Simulation summary

Q: What does transition-state theory on r²SCAN+rVV10 (no better than guessing on published processes) give for the initial uptake of ZrCl4 after the inhibitor butanethiol (100 Pa; a layer with a one-molecule gap in each cell wherever it stays) on clean TiN(100) versus NH₂/NH-terminated amorphous Si₃N₄ (4.3 and 4.3 nm⁻², respectively) (P_prec = 10 Pa) (remark: this method missed its lab check on sticking probabilities; first steps on ideal surfaces, not a film's selectivity; one patch of a glass that a learned potential made; the slab has a lower form; this approach missed its lab check on selectivity; uptake on Si3N4 may be too high; uptake on TiN(100) is rough)?
A: The orders of magnitude in uptake-rate ratio, TiN(100) over Si₃N₄, at 150 °C is -14.3, the orders of magnitude in uptake-rate ratio, TiN(100) over Si₃N₄, at 250 °C is -12.5 and the orders of magnitude in uptake-rate ratio, TiN(100) over Si₃N₄, at 350 °C is -11.3.